First-principles data

| formula | symmetry | functional | G_H [GPa] | Young's modulus (Voigt–Reuss–Hill average) [GPa] | Poisson's ratio (Hill) | estimated Vickers hardness (empirical correlation) [GPa] | longitudinal wave speed c_L in a polycrystal [km s⁻¹] | transverse wave speed c_T in a polycrystalline solid [km s⁻¹] |
|---|---|---|---|---|---|---|---|---|
| GaAl4P3As2 | Cm, #8 | PET-MAD-S 1.6 (machine-learned potential) | 44.29 | 110.7 | 0.250 | 6.687 | 6.382 | 3.686 |